Simulation summary

With r2SCAN, we obtain for interstitial Ta in amorphous SiO2 (in charge state +1, mean value across supercells) (remark: a learned potential made the glass; an electronic state is unsure) a Bader charge of Ta at the migration saddle point of 1.42 e, a transition-state total magnetic moment for migration of 1 Bohr magnetons, a first-neighbor distance of Ta at the saddle point for migration of 1.88 Å and a strain energy of the amorphous host at the migration saddle point of 6.67 eV.
Calculations on an N atom (in H3N2; bonded to 2 H and N, and to Ti of the surface; accepting an H bond from O) of the adsorbed product of the step OH* + N2H4 → NHNH2* + H2O on anatase TiO2(001) hydroxylated to 4.7 terminal OH groups/nm² (at a coverage of 0.78/nm²) with r²SCAN+rVV10 (remark: the real surface's full reconstruction is left out; the product may have lower forms) yield a N-H bond length (min) of 1.01 Å, a largest bond length d(N–H) of 1.02 Å, a N-N bond distance of 1.41 Å, a d(N–Ti_surf) of 2.14 Å, a length of the hydrogen bond accepted from oxygen, measured between H and the acceptor of 2.39 Å and a vertical position with respect to the top non-H surface atom prior to adsorption of 0.5 Å.